Simulation summary

We ran optB88-vdW//rev-vdW-DF2 on TaI5* on Al-terminated Al3Ta(110) precovered by CH3* at 7.2 nm⁻² (1.4 nm² surface supercell) (remark: the same calculation in rev-vdW-DF2 missed its lab check on clean surfaces; the layer has a lower arrangement that the search missed) and found that its energy of adsorption (negative = exothermic) is -0.78 eV. When CH3CH(CH3)OH adsorbed on Ru(0001) precovered with 9.8 O per nm² (1.02 nm² cell) is calculated with optB88-vdW//rev-vdW-DF2 (remark: the same calculation in rev-vdW-DF2 missed its lab check on clean surfaces), the energy of adsorption (negative = exothermic) is -1.33 eV and the change in adsorbate binding energy from the clean surface (positive = weakened, negative = strengthened) is -0.37 eV. When MoF5 adsorbed on the Si-terminated Mo3Si(110) surface precovered with 17.7 Si atoms/nm² (1.35 nm² surface supercell) is calculated with rev-vdW-DF2 (remark: this method missed its lab check on clean surfaces; the surface itself rearranges; the search may have missed a lower arrangement of the layer), the energy of adsorption (negative = exothermic) is -2.01 eV. When TaCl5 on aminated monoclinic-phase HfO2(001), 3.8 μ₂-NH2 and 3.8 μ₂-OH per nm² (intact molecule, surface coverage 0.95 nm^-2) is calculated with rev-vdW-DF2//r2SCAN+rVV10 (remark: not checked against measurements; partly dissociated, with a bond stretched by over 18%; the surface is metastable, as it has a lower form), the adsorption energy, defined as E(adsorbate/surface) − E(surface) − E(free adsorbate) is -1.52 eV. We ran ωB97M-V//r2SCAN+rVV10 on InMe3 adsorbed on hydroxylated monoclinic ZrO2(001), with 7.5 bridging OH per nm² (coverage 0.93 per nm², intact) (remark: not checked against measurements) and found that its adsorption energy, defined as E(adsorbate/surface) − E(surface) − E(free adsorbate) is -1.21 eV. When HCl* on TaSi2(10-12) (Si-terminated) with 5.2 Cl per nm² pre-adsorbed (1.53 nm² surface supercell) is calculated with rev-vdW-DF2 (remark: this method missed its lab check on clean surfaces), the energy of adsorption (negative = exothermic) is -0.34 eV and the change in adsorbate binding energy from the clean surface (positive = weakened, negative = strengthened) is -0.10 eV. We ran optB88-vdW//rev-vdW-DF2 on adsorbed (CH3)2NNH2 on Co(0001) (remark: the same calculation in rev-vdW-DF2 missed its lab check) and found that its energy of adsorption (negative = exothermic) is -1.35 eV and its formation energy relative to CH4(g), NH3(g) and H2(g) is 2.03 eV. When hexafluoroacetylacetone (enol) adsorbed on Si(110), with one H on each top Si atom (intact molecule, surface coverage 0.80 nm^-2) is calculated with ωB97M-V//r2SCAN+rVV10 (remark: not checked against measurements; at best metastable, as a reacted form is lower in r2SCAN+rVV10), the adsorption energy, defined as E(adsorbate/surface) − E(surface) − E(free adsorbate) is -0.51 eV. We ran rev-vdW-DF2 on CH3(ads) on TiSi2(111) (C54 phase, Si-terminated, precovered with N(CH3)2 at 3.7 × 10¹⁴ cm⁻²) (1.36 nm² surface supercell) (remark: this method missed its lab check on clean surfaces) and found that its energy of adsorption (negative = exothermic) is -1.95 eV and its change in adsorbate binding energy from the clean surface (positive = weakened, negative = strengthened) is 0.23 eV. When HF on the Si-terminated tetragonal WSi2(112) surface at an initial F coverage of 14.5 atoms/nm² (1.24 nm² surface supercell) is calculated with rev-vdW-DF2 (remark: this method missed its lab check on clean surfaces; the surface itself rearranges; the layer rearranges into a lower form than its reference; the layer has a lower arrangement that the search missed; may include a further rebuilding of the surface), the energy of adsorption (negative = exothermic) is -0.32 eV and the change in adsorbate binding energy from the clean surface (positive = weakened, negative = strengthened) is -0.07 eV. When RuO4-adsorbed slab of hydroxylated β-Ga2O3(010) with 5.8 terminal OH and 5.8 bridging OH per nm² (intact molecule, surface coverage 0.73 nm^-2) is calculated with r2SCAN+rVV10 (remark: not checked against measurements), the adsorption energy, defined as E(adsorbate/surface) − E(surface) − E(free adsorbate) is -0.78 eV. We ran r2SCAN+rVV10 on MeOH adsorbed on bare anatase TiO2(001) (coverage 0.78 per nm², intact) (remark: the real surface's reconstruction is left out; the surface is metastable, as it has a lower form; at best metastable, as a reacted form is lower in r2SCAN+rVV10) and found that its adsorption energy, defined as E(adsorbate/surface) − E(surface) − E(free adsorbate) is -1.11 eV. When MoO2I2 adsorbed on Mo(110) precovered with 10.7 NH per nm² (1.12 nm² cell) is calculated with r2SCAN+rVV10//rev-vdW-DF2 (remark: the same calculation in rev-vdW-DF2 missed its lab check on clean surfaces; the layer rearranges into a higher form than its reference, and a lower one may exist), the energy of adsorption (negative = exothermic) is -3.50 eV. When Ru(C6H6)(chd) adsorbed on Al-terminated RuAl(100) precovered with 1.2 chd per nm² (1.61 nm² cell, chd: 1,3-cyclohexadiene) is calculated with rev-vdW-DF2 (remark: this method missed its lab check on clean surfaces), the energy of adsorption (negative = exothermic) is -0.78 eV and the change in adsorbate binding energy from the clean surface (positive = weakened, negative = strengthened) is -0.15 eV. We ran rev-vdW-DF2 on CO2 adsorbed on Ru/Si-terminated CsCl-type RuSi(110) precovered with 6.2 CO per nm² (0.97 nm² surface supercell) (remark: this method missed its lab check on clean surfaces) and found that its energy of adsorption (negative = exothermic) is -0.21 eV and its change in adsorbate binding energy from the clean surface (positive = weakened, negative = strengthened) is -0.04 eV. When a single I atom bound to the Ir(111) slab already carrying 1.9 C2H5C5H4 fragments per nm² (1.61 nm² surface supercell) is calculated with RPBE//rev-vdW-DF2 (remark: the same calculation in rev-vdW-DF2 missed its lab check on clean surfaces), the energy of adsorption (negative = exothermic) is -2.01 eV.